Calculated properties

compound & symmetry & functional & density of states at the Fermi energy [per eV per atom] \\
\hline
TiPtIn & P-62m & r2SCAN meta-GGA & 0.21 \\
Al$_{2}$Ga$_{2}$Sr & I4/mmm & r2SCAN meta-GGA & 0.27 \\
SbSe$_{2}$Sn$_{4}$Te & P2/m & r²SCAN+rVV10 & 0.38 \\
Ho$_{2}$Re$_{3}$Si$_{5}$ & P4/mnc & r2SCAN meta-GGA & 0.36 \\